Calculated properties

Crystal  Symmetry  Theory  Calculated band gap [eV]
Ba3Sr3Sb2N2  P63/mmc  hybrid DFT (HSE06)  1.3
rhombohedral CaLa₃Ni₈  R3m, No. 160  DFT (r2SCAN)  0.0
monoclinic CuS₂O₅  C2/c, No. 15  hybrid DFT (HSE06)  3.1
ScMgIrPd  P4mm  DFT (r2SCAN)  0.0
monoclinic CsMnNpS₃  P2₁/m, No. 11  hybrid DFT (HSE06)  1.6
tetragonal Ba₁₀As₄O₃  I4/mmm, No. 139  r2SCAN+rVV10  0.0
Ni2SnAs  Pmmn  DFT (r2SCAN)  0.0
monoclinic Na₄PbGe₂Se₆  C2, No. 5  hybrid DFT (HSE06)  2.2